{"compound": "Ru2Si", "space_group": "Pnma", "system": "suspended 0.58 nm diameter [001]-oriented nanowire, 15-atom Ru10Si5 repeat unit", "method": "PBEsol on rescaled r2SCAN geometries", "remark": "not checked against measurements; partly reconstructed from the ideal cut", "energy ΔE above the bulk crystalline phase (T = 0 K) [eV atom⁻¹]": 1.579, "(E − E_bulk)/A at 0 K (A the nominal surface area) [J/m2]": 2.84}
{"compound": "7 at.% F-doped silica glass (SiOF) modeled as Si36F8O68", "system": "reaction Si-O + HBr → Si-Br + H-O of one molecule with one Si-O bond, for one 1.62 Å bond between the attacked Si (bound to 1 F, 3 O) and the leaving O (bound to 2 Si, bond angle 122°), selected for a low-energy transition state", "method": "r2SCAN+rVV10", "remark": "barely checked against measurements; the glass is a bond-switching model; probably about 0.2 eV too low, to judge by coupled cluster on molecules; the attacked bond doesn't fully break", "reaction barrier measured from the free molecule and the empty glass [eV]": 0.95, "barrier height from the molecule's lowest-energy configuration adjacent to the bond [eV]": 0.92}
{"compound": "wurtzite GaN", "space_group": "P63mc", "system": "interstitial Rh, charge 0, spin 1/2, about C1 symmetry, nucleus: Ga with 4 N at 1.91 to 2.04 Å and 1 Rh at 2.50 Å, 2.5 Å from the atom with the most spin", "method": "DD-PBE0 on HSE06 geometries", "⁶⁹Ga quadrupole coupling constant [MHz]": -20.0, "spin density integrated over the atom's Voronoi cell [electrons]": 0.004}
{"compound": "amorphous GaZnO_x (Ga/Zn = 1/5)", "system": "O atom (neighbours Ga at 1.91 Å (which has 4 O), Zn at 1.97 Å (4 O), Zn at 2.03 Å (4 O), Zn at 2.03 Å (4 O)), pristine structure from quench run 1, 1 eV line broadening, absolute energy scale set by the measured peak of ZnO", "method": "LAK with a full core hole on r2SCAN geometries", "remark": "such values missed their lab check; a learned potential made the glass", "O K-edge XANES onset energy at σ = 0.25 Mb [eV]": 532.62, "absorption-weighted mean photon energy ⟨E⟩ at the O K edge from 528 to 548 eV [eV]": 538.34, "photon energy of the 1st of 3 absorption maxima at the oxygen K edge [eV]": 535.8, "absorption peak position E_peak at the O K edge (peak 2 of 3) [eV]": 537.6, "photon energy at the 3rd of 3 O K-edge absorption maxima [eV]": 543.9}
{"compound": "the reactant complex of the gas-phase protolysis ZrF4 + H2O2 → Zr(OOH)F3 + HF", "system": "singlet", "method": "ωB97X-D3(BJ)", "S − ΣS(free reactants) at 298 K, 1 bar [J/(mol K)]": -139.3, "Hirshfeld charge of the first reactant fragment [e]": -0.17}
{"compound": "m-zirconium dioxide", "system": "Hf–Ga complex (Hf_{Zr}–Ga_{Zr}), charge -1, atom: Ga with 6 O at 1.92 to 2.24 Å, part of the defect", "method": "r2SCAN ΔSCF", "remark": "such values missed their lab check, which had only other elements", "Ga 2p BE shift referenced to the gallium-on-zirconium defect with charge -1 [eV]": 0.01, "initial-state Ga 2p binding-energy shift with respect to the Ga_Zr defect with charge -1 [eV]": 0.01, "final-state relaxation contribution to the Ga 2p BE shift (reference: Ga on the Zr sublattice at charge -1) [eV]": 0.00}
{"compound": "cubic indium(III) oxide", "system": "vacancy–Sn complex (V_{In}–Sn_{In}), on In bonded to 6 O at 2.18 Å on average and In bonded to 6 O at 2.19 Å on average, magnetization 1 μB per cell at charge -1 and 0 μB per cell at charge -2, not the lowest-energy form at charge -2", "method": "DD-r2SCAN", "remark": "one charge is never the lowest (negative U); the host also self-traps holes; such barriers missed their lab check, and real ones can be far lower", "hole capture barrier from Marcus theory (initial charge state -2) [eV]": 0.25}
{"compound": "CuAu-type In0.5Ga0.5As", "system": "S–Be complex (S_{As}–Be_{Ga}), ordered alloy, lowest-energy configuration for each charge state", "method": "HSE06", "remark": "not checked against measurements", "relaxation volume in charge state 0 [Å³]": -18.2, "dE_f/dε for biaxial strain in the (001) plane, tension positive, q = 0 [meV/%]": 77, "min. dE_f/dε over orientations (uniaxial stress ∥ [100], tetragonal cell, tensile ε > 0, q = 0) [meV/%]": 33, "max ∂E_form/∂ε for uniaxial stress along tetragonal [100], tension positive, maximum taken over orientations, charge state q = 0 [meV/%]": 42}
{"compound": "amorphous mixed oxide of indium, gallium and zinc in the atomic proportions 3:2:1", "system": "O atom (bonded to 2 In, 1 Ga and 1 Zn; 2.56 Å from the defect) at an O vacancy (charge +2; the missing O was bonded to 2 In and 1 Ga; nearest metals Ga at 2.3 Å, In at 2.5 Å, In at 2.6 Å, Zn at 2.9 Å and In at 3.1 Å)", "method": "HSE06 on r2SCAN geometries", "remark": "such values missed their lab check; a learned potential made the glass", "NQCC C_Q for ¹⁷O [MHz]": -1.72}
{"compound": "4H-SiC", "space_group": "P63mc", "system": "Ta on Si's site, 4H polytype, charge 0, spin 1/2, on the quasi-cubic site of Si, about C1 symmetry, nucleus: C with 3 Si at 1.85 to 1.86 Å and 1 Ta at 2.08 Å, 2.08 Å from the atom with the most spin", "method": "PBEsol on HSE06 geometries", "remark": "not fully relaxed", "A_iso(¹³C) [MHz]": -3.08, "anisotropic ¹³C HFC A_aniso (A∥ = A_iso + 2A_aniso) [MHz]": 2.20, "spin density integrated over the atom's Voronoi cell [electrons]": 0.040}
{"compound": "α-cristobalite SiO2(101) with 4.9 single silanols per nm²", "system": "band of the antisymmetric N-C stretch of CH3 bonded to N (3 modes per cell) at the reacting site after the step Mg-O-H* + Hf(NMe2)4 → Mg-O-Hf(NMe2)3* + HNMe2 (earlier: MgCp2 binds at O-H and loses Cp as CpH, then H2O replaces the grafted group's Cp with OH, releasing CpH), 1.6 nm² cell", "method": "rev-vdW-DF2", "remark": "such values missed their lab check in r2SCAN+rVV10; the product may have lower forms", "intensity-weighted mean harmonic frequency [1/cm]": 1139}
{"compound": "half-monolayer (2×1) phase of O in triply coordinated sites on Mo(110)", "system": "surface Mo atom (bonded to O and 10 Mo, and to N of the adsorbate; 0.9 Å below the adsorbate-free surface's top heavy atom) beside the adsorbed product of the step SiH3(NiPr2) → SiH3* + NiPr2*, adsorbed at a surface density of 0.89 × 10¹⁴ per cm²", "method": "RPBE ΔSCF on r2SCAN+rVV10 geometries", "remark": "its lab check passed, but had no case like this; the product may have lower forms", "Mo 3d5/2 core-level binding energy (CLBE, Fermi-level reference, aligned to one measured peak) [eV]": 228.17, "EB(Mo 3d5/2) − EB(substrate Mo 3d5/2) [eV]": 0.28}
{"compound": "magnesium oxide", "space_group": "Fm-3m", "system": "Ti–B complex (Ti_{Mg}–B_{Mg}), charge 0, spin 3/2, about C1 symmetry, nucleus: Ti with 6 O at 2.08 to 2.26 Å, part of the defect and with the most spin", "method": "DD-PBE0 on HSE06 geometries", "remark": "not checked against measurements; a state with opposed spins is lower; the ground state is unsure", "quadrupole coupling constant eQV_zz/h for titanium-47 [MHz]": -25.3}
{"compound": "reactant complex of the gas-phase abstraction Mo((CH3)3CN)2Cl2 + H → Mo(CH3C(CH2)(CH3)N)((CH3)3CN)Cl2 + H2", "system": "multiplicity = 2", "method": "ωB97X-D3(BJ)", "interatomic distance R(C-H) for the bond cleaved during the reaction [Å]": 1.10, "Mayer bond order of the C–H bond broken in the reaction": 0.97, "H–H distance (bond formed in the reaction) [Å]": 3.19, "H–H Mayer bond order (bond formed in the reaction)": 0.00}
{"compound": "the gas-phase dissociative ionization e⁻ + PMe2(SiMe3) → PMe2⁺ + SiMe3 + 2 e⁻", "method": "ωB97M-V//ωB97X-D3(BJ)", "remark": "not checked against measurements", "reaction threshold energy from thermochemistry at 0 K [eV]": 10.90}
{"compound": "amorphous GaZnO_x (Ga/Zn = 1/1)", "system": "O atom (bonded to 2 Ga and 2 Zn at 1.85 to 2.40 Å), non-defective cell, melt-quench realization 5", "method": "LAK on r2SCAN geometries", "remark": "such values missed their lab check; a learned potential made the glass; the sign means little, as η is near 1", "NQCC C_Q for ¹⁷O [MHz]": 3.77}
{"compound": "the aqueous cleavage of the Sn-O bond of Sn(OH)3-OZn(OH)(H2O)2 (a cluster model of an oxide of In, Ga, Zn or Sn, such as IGZO or ITO) by oxalic acid", "system": "3 further explicit waters, etchant at 1 mol/L, a path on which the metal first binds the new group", "method": "ωB97M-V/SMD//B3LYP-D4", "remark": "this method missed its lab check; includes the metal's uptake of water; the metal may hold too few waters; forms with a further bridge, which can be much lower, were left out", "electronic energy change from the isolated reactants to the product complex [kJ mol⁻¹]": -240.7}
{"compound": "P on Si's site near the interface of HfO2/SiO2 on Si(001)", "system": "3.1 Å deep in Si, interface 1, top SiO2/Si(001) interface", "method": "HSE06", "remark": "one site in one model; shallow levels aren't counted", "single stable charge state over the full range of EF in the Si gap [e]": 1}
{"compound": "H diffusion along the Σ7 (0001) twist grain boundary in hcp Ru", "method": "RPBE", "remark": "the same calculation in r2SCAN missed its lab check", "H interstitial migration barrier along [3-1-20] [eV]": 0.56, "H interstitial migration barrier along [-15-40] [eV]": 0.56}
{"compound": "ferroelectric orthorhombic hafnia", "system": "Hf-site Ti, charge +2, spin 1, about C1 symmetry, nucleus: Ti with 7 O at 1.91 to 2.25 Å, part of the defect, 2.25 Å from the atom with the most spin", "method": "HSE06", "remark": "transition-metal guests' couplings missed their lab check; a lower, rearranged state exists; the electron may be partly the host's own; the orbital term is left out, and may be large", "axial component of the ⁴⁷Ti hyperfine tensor, (A∥ − a_iso)/2 [MHz]": 0.11}
{"compound": "amorphous In-Ga oxide (In:Ga = 1:2)", "system": "Ga atom (bonded to 5 O; 3.50 Å from the defect) at interstitial H (charge -1; as H on metal; nearest metals Ga at 1.7 Å, In at 1.9 Å, In at 2.4 Å, Ga at 2.9 Å and Ga at 3.4 Å)", "method": "r2SCAN", "remark": "not checked against measurements; a learned potential made the glass; usually not the lowest form at this charge; without the cell's charged background, about 0.2 eV higher per unit of positive charge; with the core hole its sign may differ", "initial-state Ga 1s core-level binding energy shift relative to the Ga average in the defect-free film [eV]": -0.14, "initial-state chemical shift of the Ga 1s XPS binding energy from the same atom's defect-free value [eV]": -0.15}
{"compound": "c-silicon", "system": "S–Pt complex (S_{Si}–Pt_{Si}), charge 0, spin 1, about C3v symmetry, nucleus: Si with 4 Si at 2.36 Å, 7.7 Å from the atom with the most spin, mean of 6 alike", "method": "HSE06", "remark": "the ground state is unsure; sensitive to the k-mesh; rough, as it's sensitive to the k-mesh; the isotropic part lacks core polarization", "weakest principal silicon-29 hyperfine coupling [MHz]": -2.94, "middle principal silicon-29 HFC value by magnitude [MHz]": -3.02, "²⁹Si HF tensor principal value Aii (largest in magnitude) [MHz]": -5.39}
{"compound": "TiAlN2", "space_group": "I4_1/amd", "system": "Ti-site vanadium, chemically ordered alloy", "method": "optB86b-vdW on r2SCAN geometries", "remark": "not checked against measurements", "heat of solution of vanadium (references: bulk V and bulk Ti) [eV]": 1.29}
{"compound": "antipolar orthorhombic (Pbca) Hf0.5Zr0.5O2 with Sr on 3.12% of the cation sites and Ta on 6.25% of the cation sites", "system": "stress-free, one quasi-random Zr15Hf14Ta2SrO64 cell", "method": "LDA", "remark": "not checked against measurements", "calculated E_gap (counting any defect levels) [eV]": 3.56}
{"compound": "Ni2Al3", "space_group": "P-3m1", "system": "vacancy–Ru complex (V_{Al}–Ru_{i}), vacancy on the 2d Al site, in a hole beside the vacant site", "method": "PBEsol", "remark": "not checked against measurements", "formation energy relative to that of Ru on Al's site, at the 2d Al site [eV]": -0.04, "E_f − E_f,min for Ru sites, Ni-rich limit bounded by zero native defect formation energy [eV]": 2.38, "E_f − E_f,min for Ru sites, Al-rich limit bounded by zero native defect formation energy [eV]": 3.14, "defect formation energy relative to the lowest-energy Ru site, with chemical potentials halfway between their extremes [eV]": 2.69}
{"compound": "the reaction Co(acac)2(g) + 0.6735 SiH(CH3)3(g) → Co(s) + 0.6735 Si(CH3)3(OC(CH3)(CHC(CH3)(O)))(g) + 0.9388 CHCCHCO(g) + 6/7 CO2(g) + 2.02 CH4(g)", "system": "acac: acetylacetonate", "method": "rev-vdW-DF2", "remark": "this method missed its lab check, putting depositions too far uphill", "ΔE_elec of reaction [eV]": 1.76, "ΔG at 200 °C with each gas at 1 bar [eV]": -0.69, "ΔG at 300 °C with each gas at 1 bar [eV]": -1.16, "ΔG at 400 °C with each gas at 1 bar [eV]": -1.62}
{"compound": "gaseous GeCl3(hfac)", "system": "name: trichloro(hexafluoroacetylacetonato)germane", "method": "G0W0@ωB97X-D3(BJ)//ωB97X-D3(BJ)", "binding energy of occupied level 13 counted down from the HOMO, degenerate levels counted once [eV]": 15.8, "binding energy of occupied level 14 counted down from the HOMO, degenerate levels counted once [eV]": 16.0, "binding energy of occupied level 15 counted down from the HOMO, degenerate levels counted once [eV]": 16.3, "binding energy of occupied level 16 counted down from the HOMO, degenerate levels counted once [eV]": 16.4, "binding energy of occupied level 17 counted down from the HOMO, degenerate levels counted once [eV]": 16.7, "binding energy of occupied level 18 counted down from the HOMO, degenerate levels counted once [eV]": 17.3}
{"compound": "amorphous InGaO_x (In/Ga = 1/5)", "system": "O atom (bonded to 2 In and 2 Ga; 2.31 Å from the defect) at interstitial H (charge +1; as a hydroxyl; nearest metals Ga at 2.5 Å, In at 2.6 Å, Ga at 2.6 Å, In at 2.6 Å and Ga at 2.7 Å)", "method": "LAK on r2SCAN geometries", "remark": "such values missed their lab check; a learned potential made the glass", "NQCC C_Q for ¹⁷O [MHz]": 2.53}
{"compound": "perovskite SrTiO3 with 2 Bi for Sr and 2 Sc for Ti in 8 formula units", "system": "one quasi-random cell, stress-free, space group Cc, pseudocubic axes a ≤ b ≤ c, single domain at 0 K and fixed strain", "method": "LDA", "remark": "the same calculation in r2SCAN+rVV10 missed its lab check; the cell is polar, so this may be a frozen ferroelectric's response; omits the quantum motion that keeps real SrTiO3 non-polar", "directionally averaged static relative permittivity εr": 61.7, "static εr (E ∥ a)": 98.0, "static κ along the b axis": 43.5, "static k value in the c direction": 43.5}
{"compound": "wurtzite aluminum nitride", "system": "Y–Ge complex (Y_{Al}–Ge_{Al}), charge +1, atom: Ge with 4 N at 1.84 to 1.89 Å, part of the defect", "method": "r2SCAN ΔSCF", "remark": "such values missed their lab check", "Ge 2p BE shift referenced to the germanium-on-aluminum defect with charge +1 [eV]": -0.10, "initial-state Ge 2p binding-energy shift with respect to the Ge_Al defect with charge +1 [eV]": -0.07, "final-state relaxation contribution to the Ge 2p BE shift (reference: Ge on the Al sublattice at charge +1) [eV]": -0.03}
{"compound": "polar orthorhombic (Pca21) Hf0.5Zr0.5O2 with Ba on 3.12% of the cation sites and compensating vacancies on 1.56% of the O sites", "system": "(111) film at 0% biaxial strain, one quasi-random Zr16Hf15BaO63 cell, uniform polarization reversal with the polar and spacer layers swapping roles", "method": "HSE06 on r2SCAN+rVV10 geometries", "remark": "not checked against measurements", "ΔEsw (switching barrier) [meV per formula unit]": 61.1}
{"compound": "non-crystalline Ga2O3", "system": "O atom (bonded to 3 Ga; 2.54 Å from the defect) at an O vacancy holding one H (charge -1; as H on metal; the missing O was bonded to 3 Ga; nearest metals Ga at 1.5 Å, Ga at 1.8 Å, Ga at 2.2 Å, Ga at 3.3 Å and Ga at 3.4 Å)", "method": "r2SCAN", "remark": "such values missed their lab check; a learned potential made the glass; metals trap two of the electrons", "NQCC C_Q for ¹⁷O [MHz]": 6.35, "asymmetry ηQ of the quadrupole coupling tensor": 0.36}